Computed values

With r2SCAN+rVV10, we obtain for an N atom (in a molecule with no bond to the surface; bonded to 2 C and Hf; one of 4 alike) of intact adsorbed Hf(NEtMe)4 on α-cristobalite SiO2(101) with 2.4 OSiMe3 and 2.4 OH per nm² (coverage 0.61 per nm²) (remark: one of several forms of this termination) a d(N–C) of 1.45 Å, a d(N–Hf) of 2.05 Å and a vertical position with respect to the top non-H surface atom prior to adsorption of 3.4 Å.

With r2SCAN+rVV10, we obtain for an N atom (bonded to 2 C and Si, and to Zn of the surface) of intact adsorbed SiMe3(NMe2) on fluorinated wurtzite ZnO(10-10) with 11.9 F per nm² (θ = 0.75 nm⁻²) (remark: the surface is metastable, as it has a lower form; a bond of the surface opens) a d(N–C) of 1.49 Å, a d(N–Si) of 1.83 Å, a nitrogen–zinc bond distance to the surface of 2.02 Å and a vertical position with respect to the top non-H surface atom prior to adsorption of 1.9 Å.